DFT results

At the harmonic transition-state theory on optB88-vdW//rev-vdW-DF2 level, the reaction TiI* → Ti* + I* on Si/Ti-terminated C54-TiSi2(131) (axes a < b < c) (remark: the same calculation in rev-vdW-DF2 missed its lab check on barriers) shows a decadic logarithm of the forward rate coefficient in s⁻¹ at 200 °C of 4.9, a decadic logarithm of the forward rate coefficient in s⁻¹ at 300 °C of 6.2, a decadic logarithm of the forward rate coefficient in s⁻¹ at 400 °C of 7.1 and a base-10 logarithm of the per-site reverse rate constant in s⁻¹ at 300 °C and unit coverages of 12.2.
At the r2SCAN level, the antipolar Pbca phase of ZrO₂ with Sc substituted on 6.25% of the cation sites and 1.56% of the O sites vacant for charge compensation (clamped to the polar phase's (001) plane at +1% biaxial strain, in its own lowest orientation, one quasi-random Zr30Sc2O63 cell) (remark: not checked against measurements) shows a shortest axis of the pseudocubic unit cell of 5.012 Å, a length of the middle pseudocubic axis of 5.121 Å and a longest pseudocubic lattice parameter of 5.329 Å.
According to PBE0-D3(BJ), the gas-phase reaction SiH3(OEt) → SiH2 + EtOH (remark: not checked against measurements) has a heat of reaction at 298 K (ΔH, negative if exothermic) of 317.7 kJ mol⁻¹ and a reaction entropy at 298 K and 1 bar of 153 J/(mol K).
At the r2SCAN+rVV10 level, the etch step (*Ge)2(*SiH)GeH + F2(g) → (*Ge)(*SiH)GeHF + *GeF (F2 breaking the Ge-Ge back bond) on Si0.5Ge0.5(100)-(2×1), with one H on each dimer atom (1.22 nm² cell) (remark: one random arrangement of the alloy) shows a length of the new Ge-F bond in the product (shorter of two) of 1.76 Å and a length of the new Ge-F bond in the product (longer of two) of 1.79 Å.
According to r2SCAN on r2SCAN+rVV10 geometries, a free-standing (100) film of 8 cation layers cut from tetragonal (P42/nmc) HfO2 (indexed on a 3.6 × 3.6 × 5.2 Å cell, with 1 × (O replaced by NH) on each face per 37 Å² cell) (remark: not checked against measurements; the film left that phase as it relaxed, and what it became depends on the search) has a surface excess energy per unit area, averaged over the top and bottom surfaces and referenced to the crystal and free NH₃ and H₂O at 0 K of 1.878 J m-2 and a relative energy (references: monoclinic P21/c bulk, free NH₃ and free H₂O, 0 K) of 686.2 meV per cation.
At the r2SCAN+rVV10 level, the reaction N-H* + Mo(NMe2)4 → N-Mo(NMe2)3* + HNMe2 (Mo(NMe2)4 = tetrakis(dimethylamido)molybdenum) at a full inhibitor layer of acetylacetone (enol) (bound by Hacac + NH2* → C5H7O2* + NH3; 3.4 per nm²), less one molecule per cell, on amorphous Si₃N₄, surface groups: 4.3 NH₂/nm² + 4.3 NH/nm² (1.16 nm² cell) (remark: not checked against measurements; its edge-sharing tetrahedra may be unusually reactive; its electronic state is in doubt; one patch of a glass that a learned potential made; the slab has a lower form) shows a ΔE_r for forming the adsorbed products from the non-interacting reactants of 1.42 eV.
At the a collision-limit estimate on CCSD(T)//PBE0-D3(BJ) with Lindemann falloff level, the gas-phase reaction NCCHO → HCO + CN (remark: not checked against measurements; a large T1 diagnostic) shows a log10 of the upper limit to the rate constant in s⁻¹ at 300 °C in 100 Pa of N₂ of -24.4.
At the r2SCAN+rVV10 level, the initially clean wurtzite ZnO(101̄0) surface after adsorption of 4.5 HF molecules per nm² (1.34 nm² cell) (remark: a rebuilt layer, which a real surface needn't reach) shows a ⟨q_Bader⟩ before modification, lifted surface O bonded to 2 added H of -1.24 e and an average Bader charge after modification on lifted surface O bonded to 2 added H of -1.24 e.
At the rev-vdW-DF2 level, W(CO)3 adsorbed on Si-terminated tetragonal WSi2(112) shows a net charge of the adsorbed species by Bader analysis of -0.05 e, a ΔWF on adsorption, 1.24 nm² per adsorbate of 0.30 eV and a highest harmonic vibrational frequency of the adsorbate of 1981 1/cm.
According to r2SCAN, a vacancy of Ga in InGaZnO4 (P2/m) (with its cations ordered, in its lowest form at each charge) (remark: a doubtful state; not checked against measurements) has a relaxation volume in charge state 0 of 3.8 Å3.
According to r2SCAN, an O atom (bonded to 2 In and 1 Ga; 3.68 Å from the defect) at an O vacancy holding one H (charge -1; as H on metal; the missing O was bonded to 1 In, 1 Ga and 2 Zn; nearest metals Ga at 1.7 Å, Zn at 2.1 Å, In at 2.5 Å, Zn at 2.9 Å and Zn at 3.5 Å) in amorphous multicomponent oxide with In, Ga and Zn cations in a mole ratio of 4:2:3 (remark: not checked against measurements; a learned potential made the glass; it may ionize in a larger cell; metals trap two of the electrons, and in HSE06 such forms are almost never as stable as charge +1; without the cell's charged background, about 0.2 eV higher per unit of positive charge; with the core hole its sign may differ) has an O 1s binding energy shift without final-state effects, relative to the O average in the defect-free film of -0.36 eV and an initial-state oxygen 1s core-electron binding energy minus that of the same atom without the defect of -0.16 eV.
According to PBEsol, hexagonal SrNi₃Ge₂ (#194) (remark: not checked against measurements) has a total Fermi surface area, summed over both spins of 24.0 Å⁻², a v_F (Fermi-surface average) of 6.02 ×10⁵ m/s and a density of states at the Fermi level of 0.467 states/(eV atom).